{"formula": "ordered Hf₀.₅Ti₀.₅Si(100) slab", "sg": "Pmn2₁, orthorhombic", "case": "7.4 Å slab", "xc": "PET-OMat-S (machine-learned potential)", "surface energy σ [J m-2]": 1.8}
{"formula": "ZrTiO4", "sg": "C2/m", "case": "(100) surface, 10.3 Å film", "xc": "rigid-ion Morse (force field)", "surface energy σ [J m-2]": 1.6}
{"formula": "AlN", "sg": "F-43m", "case": "(110) surface, 12.4 Å film", "xc": "DFT (LDA)", "remark": "doubtful: it includes the strain energy of another functional's geometry", "surface energy σ [J m-2]": 2.5}
{"formula": "AgCuIn₄(100) slab", "sg": "I422, tetragonal", "case": "13.8 Å slab", "xc": "DFT-PBE", "remark": "doubtful", "surface energy σ [J m-2]": 0.5}
{"formula": "Rh2O3(II)-type diindium trioxide(100) slab", "case": "8.0 Å slab", "xc": "DFT-PBEsol", "surface energy σ [J m-2]": 1.1}
{"formula": "HfSi (hafnium monosilicide)", "sg": "P6₃/mmc, hexagonal", "case": "(10-10) surface, 13.0 Å slab", "xc": "DFT-PBEsol", "remark": "doubtful: it includes the strain energy of another functional's geometry", "surface energy σ [J m-2]": 1.5}
{"formula": "ordered CdS₀.₆Se₀.₄(11-20) slab", "sg": "R3m, rhombohedral", "case": "4.2 Å slab", "xc": "DFT-PBE", "remark": "doubtful: it includes the strain energy of another functional's geometry", "surface energy σ [J m-2]": 0.3}
{"formula": "Ir4Pt", "sg": "I4/m", "case": "(110) surface, 4.3 Å film", "xc": "DFT (LDA)", "remark": "doubtful: it includes the strain energy of another functional's geometry", "surface energy σ [J m-2]": 3.9}
{"formula": "Ir₂Al₉(001) slab", "sg": "P2₁/c, monoclinic", "case": "8.7 Å slab", "xc": "PET-OMat-S (machine-learned potential)", "surface energy σ [J m-2]": 1.5}
{"formula": "TaW(010) slab", "sg": "Cmme, orthorhombic", "case": "9.2 Å slab", "xc": "DFT (LDA)", "remark": "doubtful: it includes the strain energy of another functional's geometry", "surface energy σ [J m-2]": 3.1}
{"formula": "ordered Cs₀.₅Rb₀.₅I(11-20) slab", "sg": "R-3m, rhombohedral", "case": "10.8 Å slab", "xc": "MACE-MPA-0 (machine-learned potential)", "surface energy σ [J m-2]": 0.2}
{"formula": "Ru2PtNi", "sg": "Pmmm", "case": "(110) surface, 6.5 Å film", "xc": "optB86b-vdW", "remark": "doubtful: it includes the strain energy of another functional's geometry", "surface energy σ [J m-2]": 2.4}
{"formula": "ordered Zr₀.₂Ti₀.₈N(001) slab", "sg": "I4/m, tetragonal", "case": "8.6 Å slab", "xc": "PET-OMat-S (machine-learned potential)", "surface energy σ [J m-2]": 1.1}
{"formula": "NiCu(001) slab", "sg": "P4/nmm, tetragonal", "case": "7.0 Å slab", "xc": "PET-OMat-S (machine-learned potential)", "surface energy σ [J m-2]": 1.7}
{"formula": "HfO₂ (hafnium(IV) oxide)", "sg": "P4₂/nmc, tetragonal", "case": "(100) surface, 3.6 Å slab", "xc": "WC", "remark": "doubtful: it includes the strain energy of another functional's geometry", "surface energy σ [J m-2]": 1.1}
{"formula": "TiO2", "sg": "Pnma", "case": "(001) surface, 18.0 Å film", "xc": "optB86b-vdW", "remark": "doubtful: it includes the strain energy of another functional's geometry", "surface energy σ [J m-2]": 0.8, "experimental value": "TiO2 (rutile, P42/mnm): mean surface energy 2.2 J/m² (surface enthalpy)"}